At the r²SCAN level, ordered LaAu2ZnAl0.5Ga0.5 in C222 (+3.6% shear strain between [100] and [010]) (remark: doubtful: the k-mesh, or the interpolation on it, may be too coarse) shows a shortest distance from La to its first shell of neighbours of 3.299 Å.

According to r²SCAN, La4FeCuCo2Ge8 in Cm has a shortest distance from La to its first shell of neighbours of 3.147 Å and a longest distance from La to its first shell of neighbours of 3.672 Å.

At the r²SCAN level, LaZnGa3 in I-4m2 (+1.8% shear strain between [100] and [001]) (remark: doubtful) shows a shortest distance from La to its first shell of neighbours of 3.273 Å.

At the r²SCAN level, La2Mo2C3 in C2/m shows a shortest distance from La to its first shell of neighbours of 2.585 Å and a longest distance from La to its first shell of neighbours of 2.762 Å.

At the r²SCAN level, Ba2La2O5 in P2_1/c shows a shortest distance from La to its first shell of neighbours of 2.260 Å and a longest distance from La to its first shell of neighbours of 2.621 Å.